Task: estimate the PBE+D3(BJ) result for a two-dimensional (2D) nanosheet of CdCl2 (space group R-3m) (1 layer).
Answer: valence band maximum below the vacuum level 8.0 eV

Task: estimate the HSE06@PBE result for the (100) facet of RbKS3 (space group Cmc21) (14.7 Å film).
Answer: valence band maximum below the vacuum level 5.3 eV

Q: What does PBE0@PBE give for a two-dimensional (2D) nanosheet of In2SeS (space group R3m) (2 layers) (remark: doubtful)?
A: The valence band maximum below the vacuum level is 6.8 eV.

Measurements on SiO2 (amorphous) find an ionisation energy of 9.4 eV.
Q: What does r2SCAN meta-GGA give for the (001) surface of stishovite (SiO2) (space group P42/mnm) (12.1 Å film)?
A: The valence band maximum below the vacuum level is 6.9 eV.

Q: What does DFT (PBEsol) give for a two-dimensional (2D) nanosheet of InSe?
A: The valence band maximum below the vacuum level is 6.0 eV.

Task: estimate the HSEsol result for the (10-10) facet of Zn3SSe2 (space group P63mc) (10.3 Å film).
Answer: valence band maximum below the vacuum level 6.4 eV

Task: estimate the HSE06@PBE result for the (001) facet of BaSiN2 (space group Cmce) (3.8 Å film).
Answer: valence band maximum below the vacuum level 3.7 eV

Q: What does DFT-LDA give for a two-dimensional (2D) nanosheet of SiGe3H?
A: The valence band maximum below the vacuum level is 4.4 eV.

Q: What does DFT (PBE) give for the (11-20) facet of TiSiC2 (space group P3m1) (6.5 Å film)?
A: The valence band maximum below the vacuum level is 4.2 eV.

Q: What does HSEsol give for the neutral point defect Ga_Te (next to 3 Ga) in a sheet of GaAlTe2 (under -0.8% of biaxial strain in its plane, 36-atom cell) (remark: doubtful)?
A: The valence band maximum below the vacuum level is 4.8 eV.

Task: estimate the vdW-DF-cx result for the (100) facet of Ga2AlAs2Sb (space group I-4m2) (6.3 Å film).
Answer: valence band maximum below the vacuum level 4.7 eV

Task: estimate the revPBE result for the (100) facet of ZrO2 (space group P42/nmc) (5.4 Å film).
Answer: valence band maximum below the vacuum level 4.8 eV

Task: estimate the HSE06@PBE result for a two-dimensional (2D) nanosheet of WMoO6 (space group Pm) (2 layers) (remark: doubtful).
Answer: valence band maximum below the vacuum level 10.0 eV

Task: estimate the DFT (PBEsol) result for a two-dimensional (2D) nanosheet of 1T-HfS2 (space group P-3m1) (1 layer).
Answer: valence band maximum below the vacuum level 6.5 eV

Task: estimate the revPBE result for a two-dimensional (2D) nanosheet of CrSiTe3.
Answer: valence band maximum below the vacuum level 4.9 eV

In experiments on ZnO (P63mc), the ionisation energy is 7.3 eV (n-type, photoelectric emission).
Task: estimate the PBEsol+D3(BJ) result for the (110) surface of ZnO (space group F-43m) (9.8 Å film).
Answer: valence band maximum below the vacuum level 6.1 eV